With Stillinger-Weber (force field), we obtain for Cd4ZnS5 [R3m] (+2.4% biaxial strain in the (0001) plane) an energy difference ΔE with respect to the unstrained lattice of 12.00 meV atom⁻¹ and an average in-plane stress (σxx + σyy)/2 (tensile > 0) of 3.283 GPa. Calculations on Y3Cd2Al7 [R-3m, no. 166] with vdW-DF2 yield a N(E) within ~0.4 eV of EF of 0.405 states/eV per atom. Calculations on ScPt5Ga2 [I4/mmm, no. 139] with PET-OMAD-S (machine-learned potential) (remark: without LO-TO splitting) yield a top zone-centre optical mode of 246 cm^-1. With AM05, we obtain for Mg3ZnAl2P2N8 [P1, no. 1] a calculated minimum vertical band gap of 3.216 eV.